{"compound": "amorphous SnO2", "system": "reaction Sn-O + HBr → Sn-Br + H-O of one molecule with one Sn-O bond, at one 2.23 Å bond picked for a low transition state, with the attacked Sn bonded to 6 O, and the leaving O to 3 Sn at angles of 99° and 147° to the bond", "method": "r2SCAN+rVV10", "remark": "this method missed its lab check on reaction energies; a learned potential made the glass; other bonds change too; the search is unsure in glasses with a metal; the molecule splits at another bond first; the energy may include a settling of the glass", "ΔG of reaction at 25 °C, 1 bar per gas [eV]": 1.21, "ΔG of reaction at 400 °C, 1 bar per gas [eV]": 1.82, "ΔG of reaction at 900 °C, 1 bar per gas [eV]": 2.62}
{"compound": "amorphous GeSe2", "system": "reaction Ge-Se + NH3 → Ge-NH2 + H-Se of one molecule with one Ge-Se bond, at one 2.35 Å bond picked as typical, with the attacked Ge bonded to 4 Se, and the leaving Se to 2 Ge at an angle of 107° to the bond", "method": "r2SCAN+rVV10", "remark": "this method missed its lab check on reaction energies; a learned potential made the glass", "ΔG of reaction at 25 °C, 1 bar per gas [eV]": 1.14, "ΔG of reaction at 400 °C, 1 bar per gas [eV]": 1.72, "ΔG of reaction at 900 °C, 1 bar per gas [eV]": 2.43}
{"compound": "glassy TeO₂", "system": "reaction Te-O + NH3 → Te-NH2 + H-O of one molecule with one Te-O bond, representative scissile bond of 2.03 Å, attacked Te center 4-fold coordinated by O, departing O 2-fold by Te with a bond angle of 123°", "method": "r2SCAN+rVV10", "remark": "this method missed its lab check on reaction energies; a learned potential made the glass; other bonds change too; the attacked bond doesn't fully break; the search may have missed a lower form", "ΔG of reaction at 25 °C, 1 bar per gas [eV]": 2.24, "ΔG of reaction at 400 °C, 1 bar per gas [eV]": 2.87, "ΔG of reaction at 900 °C, 1 bar per gas [eV]": 3.66}
{"compound": "B/P co-doped amorphous silica (3 B and 2 P per 14 Si, Si₂₈B₆P₄O₇₅ supercell)", "system": "reaction P=O + H2 → P(H)-OH of one molecule with one P=O bond, at one 1.46 Å bond picked for a low transition state, with the attacked P bonded to O at 1.46, O at 1.55, O at 1.57 and O at 1.57 Å, and the double bond's O to 1 P", "method": "r2SCAN+rVV10", "remark": "this method missed its lab check on reaction energies; the glass is a bond-switching model", "ΔG of reaction at 25 °C, 1 bar per gas [eV]": 1.60, "ΔG of reaction at 400 °C, 1 bar per gas [eV]": 2.08, "ΔG of reaction at 900 °C, 1 bar per gas [eV]": 2.72}
{"compound": "glassy GeSe", "system": "reaction Ge-Ge + H2S → Ge-SH + H-Ge of one molecule with one Ge-Ge bond, at one 2.5 Å bond picked for a low product and as typical, with the attacked Ge bonded to 3 Se and 1 Ge, and the leaving Ge to 4 Ge at angles of 82°, 107° and 112° to the bond", "method": "r2SCAN+rVV10", "remark": "this method missed its lab check on reaction energies; a learned potential made the glass", "ΔG of reaction at 25 °C, 1 bar per gas [eV]": 0.92, "ΔG of reaction at 400 °C, 1 bar per gas [eV]": 1.56, "ΔG of reaction at 900 °C, 1 bar per gas [eV]": 2.35}
{"compound": "glassy La₂Hf₂O₇", "system": "reaction Hf-O + NH3 → Hf-NH2 + H-O of one molecule with one Hf-O bond, attack at Hf with 6 O nearest neighbors, breaking a typical 2.02 Å bond to O, which has 2 Hf and 1 La neighbors and bond angles of 104° and 138° with that bond", "method": "r2SCAN+rVV10", "remark": "this method missed its lab check on reaction energies; a learned potential made the glass; other bonds change too; the search is unsure in glasses with a metal; the attacked bond doesn't fully break", "ΔG of reaction at 25 °C, 1 bar per gas [eV]": 2.35, "ΔG of reaction at 400 °C, 1 bar per gas [eV]": 3.02, "ΔG of reaction at 900 °C, 1 bar per gas [eV]": 3.86}
{"compound": "hydrogenated amorphous SiCN with 21 atomic percent hydrogen (simulated as Si₄₆N₃₂C₂₆H₂₈)", "system": "reaction Si-C + H2 → Si-H + H-C of one molecule with one Si-C bond, one bond chosen for a low TS, 2.09 Å long, coordination 2 N + 2 C at the attacked Si and 1 H + 3 Si at the leaving C, angles to the bond at that C 101°, 111°, 129°", "method": "r2SCAN+rVV10", "remark": "this method missed its lab check on reaction energies; the glass is a bond-switching model; this glass's gap and easiest reactions may be those of defects", "ΔG of reaction at 25 °C, 1 bar per gas [eV]": 0.09, "ΔG of reaction at 400 °C, 1 bar per gas [eV]": 0.61, "ΔG of reaction at 900 °C, 1 bar per gas [eV]": 1.32}
{"compound": "amorphous La2O3", "system": "reaction La-O + CH3OH → La-OCH3 + H-O of one molecule with one La-O bond, at one 2.36 Å bond picked for a low transition state, with the attacked La bonded to 6 O, and the leaving O to 4 La at angles of 98°, 102° and 103° to the bond", "method": "r2SCAN+rVV10", "remark": "this method missed its lab check on reaction energies; a learned potential made the glass; other bonds change too; the search is unsure in glasses with a metal; the molecule falls apart with no barrier; the attacked bond doesn't fully break", "ΔG of reaction at 25 °C, 1 bar per gas [eV]": -0.46, "ΔG of reaction at 400 °C, 1 bar per gas [eV]": 0.23, "ΔG of reaction at 900 °C, 1 bar per gas [eV]": 1.09}